Calculated properties

clean ruthenium (0001) surface, ordered monolayer of the thiol C4H10S (R-SH → RS* + ½ H2, R = butyl), molecules packed at 5.29 per nm², 1 to a cell; rev-vdW-DF2; number of gauche bonds in the tails: 0 per cell; mean number of bonds to the surface: 3 per molecule; mean bond length from the molecule's S to the surface's Ru: 2.34 Å
bare Cu(100), ordered monolayer of the phosphonic acid C18H39O3P (R-PO(OH)2 → RPO3H* + ½ H2, R = octadecyl), 5.26 molecules per nm², 2 per cell; rev-vdW-DF2 (remark: a proton has passed between the heads, so the equation gives their average form); number of gauche bonds in the tails: 0 per cell; mean number of bonds to the surface: 2.5 per molecule; mean bond length from the molecule's O to the surface's Cu: 2.03 Å
adsorbate-free monoclinic HfO<sub>2</sub>(-111) surface, ordered monolayer of the phosphonic acid C4H11O3P (R-PO(OH)2 → RPO3H* + H*, R = butyl, H* on a surface anion), molecules packed at 2.29 per nm², 1 to a cell; rev-vdW-DF2 (remark: protons moved, so the layer isn't quite the equation's product); number of gauche bonds in the tails: 0 per cell; mean number of bonds to the surface: 3 per molecule; mean bond length from the molecule's O to the surface's Hf: 2.14 Å
bare (101) surface of anatase TiO<sub>2</sub>, ordered monolayer of the thiol C4H10S (R-SH → RS* + H*, R = butyl, H* on a surface anion), molecules packed at 5.17 per nm², 2 to a cell; rev-vdW-DF2 (remark: protons moved, so the layer isn't quite the equation's product); number of gauche bonds in the tails: 0 per cell; mean number of bonds to the surface: 1 per molecule; mean bond length from the molecule's S to the surface's Ti: 2.60 Å